First-principles data

Calculations on MgZn₂Se₃ (space group P3m1) with DFT-LDA (remark: without LO-TO splitting) yield an ω_max(Γ) of 318 cm-1.

With GGA-PBE, we obtain for Ta2VNbO10 (space group Amm2) (at 10 GPa) an a of 6.827 Å, a cell length b of 6.864 Å, a lattice constant c of 8.936 Å, a density of 5.281 g/cm³, a mean nearest-neighbour distance of 1.805 Å and a d_min(Ta–first shell) of 1.842 Å.